Q: What does r²SCAN give for potassium diffusion by exchange with a vacancy in B2 Zr1 (P6/mmm) (substituting for Zr, as a complex with a vacant Zr site)?
A: The Bader charge of K in the lowest-energy configuration is 0.55 e, the μ(K) in the lowest-energy state is 0 μB, the relaxation volume in the lowest-energy state is 4.0 Å^3, the nearest potassium-boron separation in the lowest-energy state is 2.57 angstrom and the nearest potassium-zirconium separation in the lowest-energy state is 3.07 angstrom.

Task: estimate the r²SCAN result for an extra K atom in amorphous Y2Si2O7 (charge +1, mean over cells' lowest sites) (remark: a learned potential made the glass).
Answer: atoms-in-molecules (AIM) charge on K 0.85 e and net spin magnetization 0.0 μB

Task: estimate the r²SCAN result for an added K atom in a-Ta75Si25 (geometry-optimized from the largest cavities, site average) (remark: a learned potential made the glass).
Answer: electrons lost by K at its resting site (Bader analysis) 0.46 e, Bader volume of K at its equilibrium site 13.8 Å^3, atomic magnetic moment of K at a local energy minimum 0 μB and first-neighbour distance of the K atom at its local energy minimum 2.68 angstrom

Task: estimate the r²SCAN result for K on Pd's site in amorphous Pd80Si20 (mean over sites) (remark: a learned potential made the glass).
Answer: atoms-in-molecules (AIM) charge on K 0.65 e, V_Bader(K) 14.1 Å^3, on-site magnetic moment of K 0 μB and dNN of K 2.80 angstrom